When a surface N atom (bonded to 3 Al, and to W of the adsorbate; 0.1 Å above the adsorbate-free surface's top heavy atom; one of 2 alike) beside reacted W(NtBu)2(NMe2)2 (split into C10H24N3W (on Al and N) and C2H6N (on Al)) on clean (101̄0)-oriented AlN surface (adsorbed at a surface density of 0.59 × 10¹⁴ per cm²) is calculated with r2SCAN+rVV10 (remark: other products may be lower), the minimum N–Al bond length is 1.89 Å, the largest bonded N–Al distance is 1.97 Å and the r(N_surf–W_ads) is 2.13 Å.